## amorphous InGaZnO4 with 6.9 OH per nm², band of the Al-O stretch of OH bonded to Al and In (one mode per cell) at the reacting site before the step O-AlCl2* + H2O → O-AlCl(OH)* + HCl (earlier: AlCl3 monomer binds at O-H and loses Cl as HCl), 1.2 nm² cell
rev-vdW-DF2 results
remark: such values missed their lab check in r2SCAN+rVV10; one small patch, and a learned potential made the glass
harmonic frequency: 667 1/cm

## hexagonal La2O3 (P-3m1), Zr on La's site next to interstitial O, charge +2, at a 6-fold site of O, C1 symmetry, local vibrational mode: the only one found about its light atoms, mainly a stretch of O-O
HSE06 at r2SCAN's lattice results
remark: its lab check passed, but had no case like this
harmonic vibrational frequency: 1206 1/cm

## NH2/NH-terminated β-Si3N4(0001) (6.0 NH2 nm⁻², 6.0 NH nm⁻²), band of the rock of CH3 bonded to C (the 2nd highest in wavenumber of 4 such; 4 modes per cell) at the reacting site after the step N-H* + Mo(NtBu)2(NMe2)2 → N-Mo(NtBu)2(NMe2)* + HNMe2, 1.5 nm² supercell
rev-vdW-DF2 results
remark: such values missed their lab check in r2SCAN+rVV10; the product may have lower forms
intensity-weighted average harmonic wavenumber: 1009 1/cm

## otherwise H-passivated (110) surface of Si, band of the symmetric C-H stretch of CH3 bonded to Si (mixed with the symmetric C-H stretch of CH3 bonded to Ga; one mode per cell) at the reacting site after the step Ga(CH3)3(g) → Ga(CH3)2* + CH3* (at two bonded surface atoms (bare Si and bare Si)), 1.3 nm² supercell
DFT (PBEsol) results
remark: the product may have lower forms
harmonic frequency: 2932 1/cm

## ZnO, N(O)–N(O), charge -1, Cs symmetry, local vibrational mode: the 2nd highest of 3, shared by the defect's N and N
RPBE at r2SCAN's lattice results
remark: its lab check passed, but had no case like this; may lie within the host's longitudinal optical band
harmonic vibrational frequency: 605 1/cm

## α-Al2O3 (R-3c), C on Al's site next to Si on Al's site, charge -1, C1 symmetry, local vibrational mode: the highest of 5
RPBE at r2SCAN's lattice results
remark: its lab check passed, but had no case like this
harmonic vibrational frequency: 1141 1/cm

## Mo(110)-(2×1)-O surface, 0.5 ML O in threefold hollows, gain peak (mostly the scissor of NH2 bonded to two Mo) in the infrared difference spectrum (after less before, reacting groups only, field normal to the surface, 20 cm-1 line width) of the step NH3 → NH2* + H* (NH3 dissociates at a bond to H), 1.1 nm² supercell
r2SCAN+rVV10 results
remark: such values missed their lab check in r2SCAN+rVV10; the product may have lower forms
harmonic frequency: 1551 1/cm

## amorphous SiO2 with 4.1 OH/nm², band of the O-H stretch of OH bonded to Si (one mode per cell) at the reacting site after the step (O)2Hf(NEtMe)2* + H2O → (O)2Hf(NEtMe)(OH)* + HNEtMe (earlier: Hf(NEtMe)4 binds at O-H and loses NEtMe as HNEtMe, then the grafted group loses NEtMe as HNEtMe to another O-H), 1.5 nm² supercell
rev-vdW-DF2 results
remark: such values missed their lab check in r2SCAN+rVV10; one small patch, and a learned potential made the glass; the product may have lower forms
harmonic frequency: 3684 1/cm

## monoclinic Ga2O3, C(O)–Si(Ga), charge -1, at a 4-fold site of O and a 4-fold site of Ga, Cs symmetry, local vibrational mode: the 2nd highest of 2
RPBE at r2SCAN's lattice results
remark: its lab check passed, but had no case like this; may lie within the host's longitudinal optical band
harmonic vibrational frequency: 803 1/cm

## fluorinated monoclinic HfO2(-111), with 18.3 F per nm², band of the Hf-F stretch of F bonded to two Hf (mixed with the skeletal bend at Hf bonded to four F and three O; skeletal bend at Hf bonded to three F and four O; the lower in wavenumber of 2 such; 3 modes per cell), 1.3 nm² supercell
r2SCAN+rVV10 results
remark: such values missed their lab check in r2SCAN+rVV10; less sure, as it couples to atoms that were held
intensity-weighted average harmonic wavenumber: 382 1/cm

## Ir(111) surface with a (2×2) overlayer of O in fcc hollows at 0.25 ML coverage, band of the bend of CH bonded to two C and Ru (mixed with the C-C stretch of CH bonded to two C and Ru; the 4th highest in wavenumber of 6 such; 6 modes per cell) at the reacting site after the step Ru(EtCp)2 → C14H17Ru* + H* (Ru(EtCp)2 dissociates at a C-H bond of an ethyl's CH3), 1.0 nm² supercell
r2SCAN+rVV10 results
remark: such values missed their lab check in r2SCAN+rVV10; the product may have lower forms
intensity-weighted average harmonic wavenumber: 1045 1/cm
harmonic frequency of the deuterated isotopologue (D replacing H): 790 1/cm

## GaN, Cd(Ga)–S(N), charge 0, Cs symmetry, local vibrational mode: the highest of 3, in a phonon gap
PBEsol at r2SCAN's lattice results
remark: its lab check passed, but had no case like this
harmonic vibrational frequency: 415 1/cm

## bixbyite In2O3 (Ia-3), Mo on In's site next to N on O's site, charge +1, C1 symmetry, local vibrational mode: the highest of 2, mainly a stretch of Mo-N
RPBE at r2SCAN's lattice results
remark: its lab check passed, but had no case like this
harmonic vibrational frequency: 833 1/cm

## alpha-SnO, F(O)–H(i), charge +2, C1 symmetry, local vibrational mode: the 3rd highest of 3, a bend or wag of H across its bond to O
r2SCAN meta-GGA results
harmonic vibrational frequency: 804 1/cm
harmonic vibrational frequency (72-site supercell, single k-point): 816 1/cm
harmonic LVM frequency ω after D-for-H substitution at the defect: 589 1/cm
harmonic vibrational frequency with ¹⁸O substituted for ¹⁶O at an O site 0.98 Å from the defect H atom: 802 1/cm

## 2H-WSe2, P(Se)–Ta(W), 2H polytype, at the measured lattice, charge 0, Cs symmetry, local vibrational mode: the highest of 3
DFT (PBEsol) results
harmonic vibrational frequency: 365 1/cm

## alpha-quartz GeO2, Al(Ge)–Si(Ge), charge -1, C1 symmetry, local vibrational mode: the 11th highest of 11, in a phonon gap
r2SCAN meta-GGA results
remark: its lab check passed, but had no case like this; may lie within the host's longitudinal optical band
harmonic vibrational frequency: 348 1/cm
harmonic frequency with the defect's ²⁸Si replaced by ³⁰Si: 347 1/cm